Calculated properties

vdW-DF-cx predicts that W_Ta in Ta2Nb2Mn (I4/mmm) (sublattice concentration 1/10) (remark: doubtful: it includes the strain energy of another functional's geometry) has a ΔE_sub of 0.30 eV.
r2SCAN+rVV10 predicts that Ni substituting for Bi in Ba2BiTaO6 (R-3) (1 in 4) (remark: doubtful: it includes the strain energy of another functional's geometry) has a ΔE_sub of 0.62 eV.
AM05 gives Bi_Sb (next to 2 Sb and 4 Sn) in SnSb3 (Pmm2) (sublattice concentration 1/24) (remark: doubtful: it includes the strain energy of another functional's geometry) a ΔE_sub of 0.39 eV.
hybrid DFT (HSE06) predicts that Li substituting for Zn (site 2 of 2) in CdZn3Se4 (Pmm2) (1 in 12) (remark: doubtful: it includes the strain energy of another functional's geometry) has a ΔE_sub of 0.76 eV.
MACE-MPA-0 (machine-learned potential) gives Cd_In (site 2 of 2) in In3Ga5Sb8 (P-4m2) (sublattice concentration 1/6) a ΔE_sub of 0.20 eV.
DFT-PBEsol gives Ca_Fe (next to 4 Al and 4 Fe) in D03 triiron aluminide (sublattice concentration 1/24) a ΔE_sub of 3.29 eV.
GAM predicts that Ru_Co (site 2 of 2) in CaCo2P2 (P3221) (sublattice concentration 1/12) (remark: doubtful: it includes the strain energy of another functional's geometry) has a ΔE_sub of -0.22 eV.
r2SCAN+rVV10 predicts that Cd_Ag in LaY4Ag (P4/mmm) (sublattice concentration 1/4) has a ΔE_sub of -0.17 eV.
OFR2 gives Cd_Sb (4-fold site) in Sr2Pd4PSb3 (P-4m2) (sublattice concentration 1/12) (remark: doubtful: it includes the strain energy of another functional's geometry) a ΔE_sub of 0.75 eV.
PET-OMAD-S+D3(BJ) (machine-learned potential) predicts that La substituting for Ba in Ba2BiI (R-3m) (1 in 14) has a ΔE_sub of 0.75 eV.
DFT-PBEsol gives Pb_Mo in WC-type molybdenum monocarbide (sublattice concentration 1/18) a ΔE_sub of 7.17 eV.
hybrid DFT (HSE06) predicts that Zr_Nb in Hf2NbC3 (P-3m1) (sublattice concentration 1/4) has a ΔE_sub of -0.65 eV.
DFT (r2SCAN) gives Fe_Sb (site 2 of 4) in Sb4Te3 (R-3m) (sublattice concentration 1/32) (remark: doubtful: it includes the strain energy of another functional's geometry) a ΔE_sub of 0.41 eV.
rVV10 gives Ge substituting for W in 2H-WSe2 (P63/mmc) (1 in 18) (remark: doubtful) a ΔE_sub of 3.56 eV.
DFT (r2SCAN) gives Lu_Ca in SrCa2As2 (P-3m1) (sublattice concentration 1/12) a ΔE_sub of 0.83 eV.
DFT (LDA) predicts that As substituting for P (site 5 of 8) in In7GaP8 (Cm) (1 in 16) (remark: doubtful: it includes the strain energy of another functional's geometry) has a ΔE_sub of 0.06 eV.
DFT-PBEsol gives Sb_S (next to 6 Mg) in MgPbSSe (P-6m2) (sublattice concentration 1/8) a ΔE_sub of 2.94 eV.
hybrid DFT (HSE06) gives As_Te (site 1 of 3) in Cd6STe5 (C222) (sublattice concentration 1/20) (remark: doubtful: it includes the strain energy of another functional's geometry) a ΔE_sub of 1.97 eV.
TM gives Zn_Ga in NiGa4Al (I4/mcm) (sublattice concentration 1/16) (remark: doubtful: it includes the strain energy of another functional's geometry) a ΔE_sub of 0.33 eV.
r2SCAN+rVV10 predicts that Nb_Mo (8-fold site) in TaMo4 (I4/mmm) (sublattice concentration 1/20) has a ΔE_sub of -0.30 eV.
r2SCAN+rVV10+SOC predicts that Nb_Ti in δ′-dititanium nitride (sublattice concentration 1/20) (remark: doubtful: it includes the strain energy of another functional's geometry) has a ΔE_sub of 0.76 eV.
AM05 predicts that Lu_Sc in K2ScRuO6 (Fm-3m) (sublattice concentration 1/4) (remark: doubtful: it includes the strain energy of another functional's geometry) has a ΔE_sub of 0.09 eV.
r2SCAN+rVV10 gives a vanadium substitutional on Mo (4-fold site) in MoRuCoSi3 (R3m) (sublattice concentration 1/6) a ΔE_sub of -0.66 eV.
hybrid DFT (HSE06) gives Hf_Sc in L12 ScIr3 (sublattice concentration 1/8) a ΔE_sub of -0.79 eV.